{"formula": "amorphous InGaZnO4 (a-InGaZnO4)", "case": "O atom (bonded to 1 In, 1 Ga and 1 Zn at 1.82 to 2.10 Å) (the lower in coupling of 2 such), non-defective cell, melt-quench realization 5", "xc": "HSE06 on r2SCAN geometries", "remark": "such values missed their lab check; a learned potential made the glass", "quadrupole coupling C_Q of ¹⁷O [MHz]": 5.90}
{"formula": "a-InGaZnO (In:Ga:Zn = 3:1:1)", "case": "O atom (bonded to 3 In at 2.03 to 2.09 Å), non-defective cell, melt-quench realization 2", "xc": "LAK on r2SCAN geometries", "remark": "such values missed their lab check; a learned potential made the glass", "quadrupole coupling C_Q of ¹⁷O [MHz]": 4.48}
{"formula": "a-InGaZnO (In:Ga:Zn = 10:1:1)", "case": "O atom (neighbours Ga at 1.88 Å (which has 5 O), In at 2.18 Å (5 O), In at 2.31 Å (7 O); 2.91 Å from the defect) at an O vacancy holding two H (charge 0; as two H on metals; the missing O was bonded to 3 In and 1 Zn; nearest metals In at 2.1 Å, In at 2.2 Å, Zn at 2.3 Å, In at 3.1 Å and In at 3.2 Å)", "xc": "DFT-r2SCAN", "remark": "such values missed their lab check; a learned potential made the glass", "quadrupole coupling C_Q of ¹⁷O [MHz]": 3.84, "field-gradient asymmetry η": 0.24}
{"formula": "amorphous In-Ga-Zn oxide (In:Ga:Zn = 2:1:1)", "case": "O atom (neighbours Ga at 1.94 Å (which has 5 O), Zn at 1.98 Å (4 O), In at 2.29 Å (5 O), In at 2.33 Å (5 O); 2.51 Å from the defect) at an O vacancy holding one H (charge +1; as H on metal; the missing O was bonded to 1 In, 1 Ga and 1 Zn; nearest metals Ga at 1.7 Å, Zn at 2.1 Å, In at 2.1 Å, In at 3.6 Å and In at 3.8 Å)", "xc": "HSE06 on r2SCAN geometries", "remark": "such values missed their lab check; a learned potential made the glass", "quadrupole coupling C_Q of ¹⁷O [MHz]": -3.29, "field-gradient asymmetry η": 0.60}
{"formula": "amorphous In-Ga-Zn oxide (In:Ga:Zn = 3:1:2)", "case": "O atom (bonded to 2 In and 2 Zn; 3.52 Å from the defect) at an O vacancy holding one H (charge -1; as H on metal; the missing O was bonded to 3 In; nearest metals In at 1.5 Å, In at 2.2 Å, Ga at 2.5 Å, In at 2.7 Å and In at 3.5 Å)", "xc": "LAK on r2SCAN geometries", "remark": "such values missed their lab check; a learned potential made the glass; it may ionize in a larger cell; metals trap two of the electrons, and in HSE06 such forms are almost never as stable as charge +1; includes a lasting rearrangement of the glass", "quadrupole coupling C_Q of ¹⁷O [MHz]": 2.24}
{"formula": "amorphous In-Ga oxide (In:Ga = 3:1)", "case": "O atom (bonded to 3 In and 1 Ga; 3.37 Å from the defect) at interstitial H (charge -1; as a hydroxyl; nearest metals In at 2.5 Å, In at 2.5 Å, In at 2.8 Å, In at 3.0 Å and In at 3.1 Å)", "xc": "DFT-r2SCAN", "remark": "such values missed their lab check; a learned potential made the glass; it may ionize in a larger cell; metals trap two of the electrons, and in HSE06 such forms are almost never as stable as charge +1; includes a lasting rearrangement of the glass", "quadrupole coupling C_Q of ¹⁷O [MHz]": -3.92, "field-gradient asymmetry η": 0.44}